Computed values

Calculations on gaseous GeMe2(CH2Ph) (name: (benzyl)dimethylgermanium) with ωB97M-V//ωB97X-D3(BJ) (remark: not checked against measurements) yield an adiabatic ionization energy of 5.95 eV.

Calculations on the (110) SF in WSi2 [I4/mmm] (displacement vector 1/4[1-11]) with LDA on r2SCAN geometries (remark: the same calculation in r2SCAN missed its lab check) yield a fault energy of 475 mJ/m².

Calculations on wurtzite Al0.67Sc0.33N with Zn on 2.08% of the cation sites and Si on 2.08% of the cation sites (stress-free, one quasi-random Al30Sc16SiZnN48 cell) with HSE (remark: the same calculation in r2SCAN+rVV10 missed its lab check) yield an electromechanical coupling kt² of 21.1 %.

With r2SCAN-D4//ωB97X-D3(BJ), we obtain for the gas-phase reaction e + Mo(C6H6)(CO)3 → CO⁺ + Mo(C6H6)(CO)2 + 2e (remark: not checked against measurements) a thermochemical threshold energy at 0 K of 16.30 eV.

With r2SCAN ΔSCF on r2SCAN+rVV10 geometries, we obtain for a Cl atom (in ClMoO2; bonded to Mo) of the adsorbed product of the step O-H* + MoO2Cl2 → O-MoO2Cl* + HCl on hydroxylated β-Ga2O3(010), with 5.8 terminal OH and 5.8 bridging OH per nm² (coverage 0.73 per nm²) (remark: not checked against measurements; the product may have lower forms) a core-level Cl 2p3/2 binding-energy shift (relative to Cl bonded to Mo in gaseous MoO2Cl2) of -2.39 eV, an initial-state part of the Cl 2p3/2 shift (relative to Cl bonded to Mo in gaseous MoO2Cl2) of -1.23 eV and a final-state (screening) part of the Cl 2p3/2 shift (relative to Cl bonded to Mo in gaseous MoO2Cl2) of -1.16 eV.

Calculations on the reaction AlEt3 → AlEt2* + Et* (AlEt3 = triethylaluminium) at a full inhibitor layer of (dimethylamino)trimethylsilane (bound by SiMe3(NMe2) → SiC5H14N* + ½ H2; 2.0 per nm²), less one molecule per cell, on bare Mo(110) (1.54 nm² cell, gas at 10 Pa) with transition-state theory on optB88-vdW//r2SCAN+rVV10 (remark: not checked against measurements; the product can fall back, so it assumes a further step that takes 1 s; with estimated vibrations) yield a log10 of the net rate per site in s⁻¹, ignoring competing reactions (150 °C) of 3.5, a log10 of the net rate per site in s⁻¹, ignoring competing reactions (250 °C) of 3.0 and a log10 of the net rate per site in s⁻¹, ignoring competing reactions (350 °C) of 2.6.

Calculations on a C atom (bonded to H and 2 C, and to 2 W of the surface; C-C 1.44 to 1.45 Å, C-surface W 2.56 to 2.57 Å) of intact adsorbed PhSH on uncovered (110) face of tungsten (surface coverage 0.88 nm⁻²) with RPBE ΔSCF on r2SCAN+rVV10 geometries (remark: its lab check passed, but had no case like this; at best metastable, as a reacted form is lower) yield a core-level C 1s binding energy (from the Fermi level, calibrated to one measured line) of 284.44 eV.

Calculations on the etch step *In + *OH + HI(g) → *In-I + H2O(g) (HI turning OH into H2O, with its I going to In) on amorphous InGaZnO4 with 6.9 OH per nm² (1.16 nm² cell) with rev-vdW-DF2//r2SCAN+rVV10 (remark: not checked against measurements; a better way to the gas may need less; one patch of a glass that a learned potential made; the surface is metastable, as it has a lower form) yield a desorption energy of the gaseous product of 0.47 eV.

With GGA-PBEsol, we obtain for brookite TiO2 with 1 Sr for Ti and 1 O vacancy in 8 formula units (lowest arrangement found, stress-free) (remark: the same calculation in r2SCAN+rVV10 missed its lab check; the brookite cell is partly reconstructed; these methods wrongly put other TiO2 phases below rutile; the brookite cell's phonons weren't tested) an energy relative to the rutile phase of -45.1 meV per formula unit.

Calculations on the gas-phase reaction Ga(dmamp) → Ga + dmamp (dmamp: 1-dimethylamino-2-methyl-2-propoxo) with a collision-limit estimate on r2SCAN-D4//PBE0-D3(BJ) (remark: not checked against measurements) yield a log10 of an upper bound on the high-pressure rate constant in s⁻¹ (200 °C) of -26.7, a log10 of an upper bound on the high-pressure rate constant in s⁻¹ (300 °C) of -19.0 and a log10 of an upper bound on the high-pressure rate constant in s⁻¹ (400 °C) of -13.6.

Calculations on the bond-breaking step that turns adsorbed C2H6 into adsorbed C2H5 plus hydrogen adatom on Si/Ti-terminated Ti5Si3(0001) with RPBE//rev-vdW-DF2 (remark: its magnetic state may differ from rev-vdW-DF2's; the program warned about an electronic state) yield an energy of the transition state relative to the gas-phase reactant of 0.94 eV.

Calculations on ordinary oxygen site in the vicinity of the interface of amorphous Al2O3 on amorphous InGaZn4O7 (0.2 Å into the amorphous Al2O3 from interface 1, total charge +1, reaction: O-H → H on another O, sought towards the channel's middle) with r2SCAN + transition-state theory with a kT/h prefactor (remark: one path at one site in one model; the reactants have a lower arrangement; not checked against measurements) yield a log10 of the zero-point-corrected forward rate per second (at 125 °C) of 3.8 and a log10 of the zero-point-corrected forward rate per second (at 400 °C) of 7.7.

Calculations on a Xe atom (no bond to the surface) of reacted XeF2 (split into Xe (with no bond to the surface) and 2 × F (on Co)) on uncovered (0001) face of cobalt (surface coverage 1.19 nm⁻²) with r2SCAN ΔSCF on r2SCAN+rVV10 geometries (remark: its lab check passed, but had no case like this; other products may be lower) yield a core-level Xe 3d5/2 binding energy (from the Fermi level, calibrated to one measured line) of 669.97 eV.

Calculations on the reaction RuO4 → RuO4* (in which the surface's Si-N bond parts) at a full inhibitor layer of octylphosphonic acid (bound by OctPO3H2 + NH2* → PC8H18O3* + NH3; 4.3 per nm²), less one molecule per cell, on a-Si3N4 with an areal density of 4.3 per nm² for NH2 and 4.3 per nm² for NH (surface cell area 1.16 nm²) with optB88-vdW//r2SCAN+rVV10 (remark: not checked against measurements; a structure isn't fully relaxed; from a constrained structure, not a true saddle; its edge-sharing tetrahedra may be unusually reactive; its electronic state is in doubt; one patch of a glass that a learned potential made; other bonds change too; the reference layer relaxed to a lower form; the slab has a lower form) yield a transition-state energy (relative to the separated reactants) of 5.14 eV, an activation barrier (from the adsorbed state) of 5.60 eV and a shift of the transition-state energy by the inhibitor (inhibited less uninhibited surface, each at its best site) of 4.95 eV.

With r2SCAN ΔSCF on r2SCAN+rVV10 geometries, we obtain for a C atom (bonded to 3 H and C) of intact adsorbed Pt(MeCp)Me3 on bare Ir(111) (coverage 0.98 per nm²) (remark: its lab check passed, but had no case like this) a core-level C 1s binding energy (from the Fermi level, calibrated to one measured line) of 284.67 eV.

Calculations on an isolated pair of neutral Ni and Ta atoms (lowest electronic state found, relative to the separate atoms) with scalar-relativistic r2SCAN (remark: not checked against measurements; lacks spin-orbit coupling, which matters here) yield an interaction energy (1 Å apart) of 131.4 eV, an interaction energy (1.1 Å apart) of 77.40 eV, an interaction energy (1.2 Å apart) of 45.09 eV, an interaction energy (1.3 Å apart) of 25.67 eV, an interaction energy (1.4 Å apart) of 13.88 eV and an interaction energy (1.5 Å apart) of 6.836 eV.

With GGA-PBEsol, we obtain for a substrate-free layer, 1.84 nm thick, parallel to the (100) plane of AlCo [Pm-3m] (13-layer slab, Al-terminated on both sides) (remark: not checked against measurements) an excess energy over the bulk crystal (0 K, surplus atoms referred to Al metal) of 0.116 eV/atom and an excess energy per nominal surface area (0 K, surplus atoms referred to Al metal) of 1.51 J/m².

With scalar-relativistic CCSD(T), we obtain for an isolated pair of neutral Ni and Tl atoms (lowest electronic state found, relative to the separate atoms) (remark: not checked against measurements) an interaction energy (0.8 Å apart) of 479.8 eV and an interaction energy (0.9 Å apart) of 295.3 eV.

Calculations on Sn3Zr5Se [P6_3/mcm] (r2SCAN-relaxed structure) with r2SCAN+SOC yield a ballistic conductance per area (across the (0001) plane) of 0.254 ×10¹⁵ S/m², a ballistic conductance per area (across the (10-10) plane) of 0.166 ×10¹⁵ S/m², a ballistic conductance per area (across the (11-20) plane) of 0.169 ×10¹⁵ S/m² and a ballistic conductance per area (across the (10-11) plane) of 0.231 ×10¹⁵ S/m².

Calculations on the gas-phase reaction Cu(hfac)(PH3) → Cu(hfac) + PH3 (hfac: hexafluoroacetylacetonato) with r2SCAN-D4//PBE0-D3(BJ) (remark: this method missed its lab check) yield a bond dissociation enthalpy at 298 K of 174.7 kJ/mol.

Calculations on N-doped amorphous In-Zn-O (one N_O, In:Zn = 1:2) (in place of an O atom that was bonded to Zn at 1.95 and 1.98 Å and In at 2.17 and 2.28 Å, Fermi level at the bottom of the conduction band, with 1/2 N2 and 1/2 O2 as references) with DD-PBE0 (remark: a learned potential made the glass; not checked against measurements, and a related check on crystals missed; one site in one model) yield a formation energy (charge +1) of 5.68 eV and a formation energy (charge -1) of 4.35 eV.

Calculations on an In atom (bonded to 5 O; 2.53 Å from the defect) at interstitial H (charge +1; as a hydroxyl; nearest metals Zn at 2.4 Å, In at 2.5 Å, Ga at 2.6 Å, Ga at 2.9 Å and In at 2.9 Å) in amorphous In-Ga-Zn oxide (In:Ga:Zn = 3:1:2) with HSE06 on r2SCAN geometries (remark: such values missed their lab check, which had only other elements; a learned potential made the glass; includes a lasting rearrangement of the glass) yield a quadrupole coupling C_Q of ¹¹⁵In of 80 MHz.

Calculations on SiO2 [P3121] (α-quartz structure, in uniaxial strain normal to (0001), lateral lattice held) with r²SCAN yield a true tensile stress (at 15% tensile strain) of 20.4 GPa, a true tensile stress (at 18% tensile strain) of 26.5 GPa, a true tensile stress (at 21% tensile strain) of 32.4 GPa, a true tensile stress (at 24% tensile strain) of 37.9 GPa, a true tensile stress (at 27% tensile strain) of 43.1 GPa and a true tensile stress (at 30% tensile strain) of 48.0 GPa.

Calculations on the product complex of the gas-phase silylation RuCp2 + SiH4 → Ru(SiH3)Cp + CpH (singlet) with r2SCAN-D4//ωB97X-D3(BJ) (remark: not checked against measurements) yield an enthalpy at 298 K relative to the separated reactants of 35.0 kJ/mol.

Calculations on Co2YB2 [I4/mmm] (r2SCAN-relaxed structure) with r2SCAN+SOC + Boltzmann transport with a constant mean free path (remark: the same calculation in r2SCAN missed its lab check) yield an ordinary weak-field Hall coefficient at 295 K (negative if electron-like) (field along a) of 1.88 ×10⁻¹⁰ m³/C, an ordinary weak-field Hall coefficient at 295 K (negative if electron-like) (field along c) of 2.85 ×10⁻¹⁰ m³/C and an ordinary weak-field Hall coefficient at 295 K (negative if electron-like) (averaged over directions) of 2.20 ×10⁻¹⁰ m³/C.

With rev-vdW-DF2//r2SCAN+rVV10, we obtain for MeNH2 adsorbed on Si(111), with one H on each top Si atom (molecular adsorbate, areal density 0.87 nm⁻²) (remark: not checked against measurements) an adsorption energy (negative if bound) of -0.21 eV.

Calculations on one impact of a neutral 14.3 eV Xe atom on Pt(111) without adsorbates (configuration of maximum force on the projectile, approach at 45° from perpendicular, extrapolated incoming path passing two first-layer Pt atoms at 1.40 and 1.12 Å, target temperature 0 K) with r2SCAN molecular dynamics (remark: one trajectory, not a mean) yield a force on the projectile of 16.8 eV/Å, a distance from the projectile to the nearest Pt atom of 2.09 Å, a depth of the projectile (below the host's highest atom, negative above it) of -1.57 Å and a kinetic energy of the projectile of 7.64 eV.

With r²SCAN, we obtain for P substituting for Al at the Σ5 (310)[001] symmetric tilt grain boundary in CsCl-type RhAl (one solute atom per 0.84 nm²) (remark: not checked against measurements) a Rice-Wang change in the work of separation per solute atom (negative if embrittling) (solute left where the cleavage finds it) of -0.68 eV, a change in the work of separation per area (solute left where the cleavage finds it) of -0.13 J/m² and a free-surface segregation energy from a substitutional site in bulk RhAl (negative if bound) (solute left where the cleavage finds it) of -2.34 eV.

With r2SCAN on HSE06 geometries, we obtain for a vacancy of C next to interstitial H in C [Fd-3m] (charge 0, spin 3/2, about C3v symmetry, nucleus: C with 4 C at 1.49 to 1.55 Å, 1.49 Å from the atom with the most spin, mean of 6 alike) (remark: a state with opposed spins is lower; not HSE06's ground state; in a test radical the isotropic part was over 25% off the all-electron value) an isotropic ¹³C hyperfine coupling a of -7.09 MHz and an axial ¹³C hyperfine coupling b (A∥ = a + 2b) of 0.81 MHz.

With GGA-PBEsol, we obtain for interstitial nitrogen (N(i)) diffusion in bixbyite In2O3 (path: the lowest for long-range travel, charge +3) (remark: not checked against measurements) a migration barrier of 0.86 eV.

Calculations on the gas-phase dissociative ionization e⁻ + CuCp(SMe2) → Cu(SMe2)⁺ + Cp + 2 e⁻ with r2SCAN-D4//ωB97X-D3(BJ) (remark: not checked against measurements) yield a thermochemical threshold energy at 0 K of 9.24 eV.

Calculations on a nitrogen atom occupying an oxygen lattice site neighboring a carbon atom occupying an aluminum lattice site in α-Al2O3 (charge -1, spin 1/2, about C1 symmetry, nucleus: Al with 5 O at 1.76 to 2.08 Å and 1 N at 1.99 Å, 2.96 Å from the atom with the most spin) with PBEsol on HSE06 geometries (remark: this charge is never the stable one) yield a quadrupole coupling eQVzz/h of ²⁷Al of -4.93 MHz and a net spin on the atom (in its Voronoi cell) of 0.024 electrons.